With RPBE//r2SCAN+rVV10, we obtain for the removal of one surface atom as SiS(g) on 4H-SiC(11-20), clean before adsorbing 0.9 S nm⁻² (1.07 nm² supercell) (remark: not checked against measurements; an upper bound) a removal energy (at the easiest site found, with any ligands taken from the surface) of 3.82 eV.
Calculations on the removal of one surface atom as ZrF4(g) on restructured bare (001) surface of monoclinic ZrO2 following uptake of 8.4 HF per nm² (1.07 nm² supercell) with rev-vdW-DF2//r2SCAN+rVV10 (remark: not checked against measurements; a rebuilt layer, which a real surface needn't reach; an upper bound) yield a removal energy (at the easiest site found, with any ligands taken from the surface) of 3.49 eV.
With rev-vdW-DF2//r2SCAN+rVV10, we obtain for the removal of one surface atom as CF(g) on initially bare diamond(100), with symmetric dimers (2×1), after adsorbing 11.9 HF per nm² (1.01 nm² supercell) (remark: not checked against measurements; an upper bound; r2SCAN+rVV10's magnetism here may be an artefact) a removal energy (at the easiest site found, with any ligands taken from the surface) of 9.01 eV.
With r2SCAN+rVV10, we obtain for the removal of one surface atom as GaF3(g) on NH2/H-terminated GaN(10-10) (NH2 on every top Ga, H on every top N) with 6.1 HF nm⁻² adsorbed (0.99 nm² supercell) (remark: not checked against measurements; an upper bound) a removal energy (at the easiest site found, with any ligands taken from the surface) of 4.88 eV.
With HSE06//r2SCAN+rVV10, we obtain for the removal of one surface atom as H2S(g) on 1L-MoS2 after adsorption of 5.7 H/nm² (1.40 nm² supercell) (remark: not checked against measurements; a rebuilt layer, which a real surface needn't reach; an upper bound) a removal energy (at the easiest site found, with any ligands taken from the surface) of 0.00 eV.
With rev-vdW-DF2//r2SCAN+rVV10, we obtain for the removal of one surface atom as Co(g) on Si–Co–Si-terminated CoSi2(111) dosed from the pristine state to 0.9 adsorbed O per nm² (1.10 nm² supercell) (remark: not checked against measurements; an upper bound) a removal energy (at the easiest site found, with any ligands taken from the surface) of 5.74 eV.
Calculations on the removal of one surface atom as GeCl(g) on Ge(111), with one H on each top Ge atom, after replacing 7.2 H per nm² by Cl (1.25 nm² cell) with rev-vdW-DF2//r2SCAN+rVV10 (remark: not checked against measurements; an upper bound) yield a removal energy (at the easiest site found, with any ligands taken from the surface) of 3.53 eV.
With r2SCAN+rVV10, we obtain for the removal of one surface atom as Ta(g) on H-covered cubic TaN(100) at a coverage of 15.6 H atoms/nm², starting from the clean surface (0.77 nm² supercell) (remark: not checked against measurements; a rebuilt layer, which a real surface needn't reach; an upper bound; its electronic state is in doubt; r2SCAN+rVV10's magnetism here may be an artefact; the slab may be too thin; the starting surface has a lower form) a removal energy (at the easiest site found, with any ligands taken from the surface) of 9.96 eV.
Calculations on the removal of one surface atom as GeF4(g) on pristine rutile GeO2(110) after adsorption of 8.4 HF/nm² (1.07 nm² supercell) with r2SCAN+rVV10 (remark: not checked against measurements; an upper bound; sensitive to the slab's thickness) yield a removal energy (at the easiest site found, with any ligands taken from the surface) of 3.33 eV.
Calculations on the removal of one surface atom as AlI2(g) on I-covered Al(100) at a coverage of 9.4 I atoms/nm², starting from the clean surface (1.27 nm² supercell) with r2SCAN+rVV10 (remark: not checked against measurements; a rebuilt layer, which a real surface needn't reach; an upper bound) yield a removal energy (at the easiest site found, with any ligands taken from the surface) of 2.52 eV.
With RPBE//r2SCAN+rVV10, we obtain for the removal of one surface atom as HfF4(g) on fluorinated HfO2(-111) (monoclinic, rearranged, with F) + 0.8 adsorbed HF per nm² (1.31 nm² supercell) (remark: not checked against measurements; a rebuilt layer, which a real surface needn't reach; an upper bound) a removal energy (at the easiest site found, with any ligands taken from the surface) of 0.75 eV.
With rev-vdW-DF2//r2SCAN+rVV10, we obtain for the removal of one surface atom as H2O(g) on initially bare rutile SnO2(110), after adsorbing 1.6 HBr per nm² (1.29 nm² cell) (remark: not checked against measurements; an upper bound; sensitive to the slab's thickness) a removal energy (at the easiest site found, with any ligands taken from the surface) of 4.35 eV.